Calculated properties

When an In atom (neighbours O at 2.03, 2.07, 2.15, 2.22 and 2.37 Å; nearest metal In at 3.24 Å; 2.33 Å from the defect) at an O vacancy (charge +2; the missing O was bonded to 3 In; nearest metals In at 2.3 Å, In at 2.7 Å, In at 2.8 Å, Zn at 2.9 Å and Zn at 3.0 Å) in amorphous In-Zn oxide (In:Zn = 2:1) is calculated with r²SCAN (remark: such values missed their lab check, which had only other elements; a learned potential made the glass; includes a lasting rearrangement of the glass), the quadrupole coupling C_Q of ¹¹⁵In is -361 MHz and the field-gradient asymmetry η is 0.16.
When an In atom (bonded to 6 O; 3.68 Å from the defect) at an O vacancy holding two H (charge +2; as one H on metal and a hydroxyl; the missing O was bonded to 3 In and 1 Ga; nearest metals Ga at 2.0 Å, In at 2.1 Å, In at 2.2 Å, In at 2.4 Å and In at 3.6 Å) in amorphous In-Ga-O with In:Ga = 3:1 is calculated with HSE06 on r²SCAN geometries (remark: such values missed their lab check, which had only other elements; a learned potential made the glass), the quadrupole coupling C_Q of ¹¹⁵In is 244 MHz.
We ran r²SCAN on an In atom (bonded to 4 O and 1 H; to 4 O without the defect; 2.40 Å from the defect) at an O vacancy holding one H (charge +1; as H on metal; the missing O was bonded to 3 In; nearest metals In at 2.0 Å, In at 2.1 Å, In at 2.4 Å, Ga at 3.1 Å and Zn at 3.3 Å) in amorphous mixed oxide of indium, gallium and zinc in the atomic proportions 2:3:1 (remark: such values missed their lab check, which had only other elements; a learned potential made the glass) and found that its quadrupole coupling C_Q of ¹¹⁵In is 412 MHz and its field-gradient asymmetry η is 0.36.
We ran LAK on r²SCAN geometries on an In atom (bonded to 5 O; 2.97 Å from the defect) at an O vacancy with one H 4.4 Å away (charge +1; as H on metal; the missing O was bonded to 1 In and 2 Ga; the metals nearest to the vacant site are Ga at 2.1 Å, Ga at 2.5 Å, In at 2.7 Å, In at 3.1 Å and Ga at 3.2 Å) in amorphous In-Ga-O with In:Ga = 2:1 (remark: such values missed their lab check, which had only other elements; a learned potential made the glass) and found that its quadrupole coupling C_Q of ¹¹⁵In is 260 MHz.
We ran HSE06 on r²SCAN geometries on an In atom (bonded to 5 O and 1 H; to 5 O without the defect; 2.18 Å from the defect) at an O vacancy holding two H (charge 0; as two H on metals; the missing O was bonded to 3 In; nearest metals In at 2.0 Å, In at 2.1 Å, In at 2.2 Å, In at 3.3 Å and Zn at 3.3 Å) in amorphous In-Zn-O with In:Zn = 5:1 (remark: such values missed their lab check, which had only other elements; a learned potential made the glass) and found that its quadrupole coupling C_Q of ¹¹⁵In is 308 MHz.
When an In atom (bonded to 6 O; 3.49 Å from the defect) at an O vacancy holding two H (charge 0; as two H on metals; the missing O was bonded to 3 In; nearest metals In at 2.2 Å, In at 2.3 Å, In at 2.4 Å, In at 3.2 Å and In at 3.2 Å) in amorphous form of In2O3 is calculated with r²SCAN (remark: such values missed their lab check, which had only other elements; a learned potential made the glass), the quadrupole coupling C_Q of ¹¹⁵In is 91 MHz and the field-gradient asymmetry η is 0.74.
We ran HSE06 on r²SCAN geometries on an In atom (bonded to 6 O; to 5 O without the defect; 2.77 Å from the defect) at interstitial H (charge -1; as a hydroxyl; nearest metals Ga at 2.6 Å, Ga at 2.7 Å, In at 2.7 Å, In at 2.8 Å and In at 3.2 Å) in amorphous mixed oxide of indium, gallium and zinc in the atomic proportions 3:1:1 (remark: such values missed their lab check, which had only other elements; a learned potential made the glass; metals trap two of the electrons, and in HSE06 such forms are almost never as stable as charge +1; the sign means little, as η is near 1) and found that its quadrupole coupling C_Q of ¹¹⁵In is -162 MHz.
When an In atom (bonded to 6 O; 3.95 Å from the defect) at an O vacancy holding two H (charge +2; as one H on metal and a hydroxyl; the missing O was bonded to 1 Ga and 3 Zn; nearest metals Zn at 1.9 Å, Zn at 2.0 Å, Zn at 2.3 Å, Ga at 3.1 Å and Zn at 3.4 Å) in amorphous mixed oxide of indium, gallium and zinc in the atomic proportions 2:1:3 is calculated with r²SCAN (remark: such values missed their lab check, which had only other elements; a learned potential made the glass), the quadrupole coupling C_Q of ¹¹⁵In is 243 MHz and the field-gradient asymmetry η is 0.14.